Calculated properties

r²SCAN predicts that a Zr_Ni center in NiSi [Pnma, No. 62] (remark: not checked against measurements) has a relative formation energy of Zr (most stable site = 0) under extreme Ni-rich conditions, at which a native defect forms at no energy cost of 2.87 eV, a relative formation energy of Zr (most stable site = 0) under extreme Si-rich conditions, at which a native defect forms at no energy cost of 0.00 eV and a ΔEf relative to the most stable Zr site (midpoint chemical potentials) of 0.76 eV.